Simulation summary

YAl2N3 (P21/m) by r2SCAN → mean Al-site bond distance (CN = 6) 2.137 Å
LaAlSi2O7 (C2, #5) by PBEsol → mean Al-site bond distance (CN = 6) 1.961 Å
CuAlBr4 (C2/m, #12) by PBE+D3(BJ) → mean Al-site bond distance (CN = 6) 2.531 Å
Sc2AlN3 (C2/m, #12) by PBEsol → mean Al-site bond distance (CN = 6) 2.143 Å
LuAlTa2O8 (P2, #3) by PBEsol → mean Al-site bond distance (CN = 6) 1.960 Å